Formula  Symmetry  Functional  Result
rhombohedral GaCu2Ca  R-3m  r2SCAN  ε2^inter(3 eV) 4.4; ε2^inter(5 eV) 5.2
monoclinic C5H12BrNO  P21/m  r2SCAN+rVV10  electron effective mass me* along the b direction 0.88 mₑ; me* (⊥ bc) 1.2 mₑ; me* along c 11 mₑ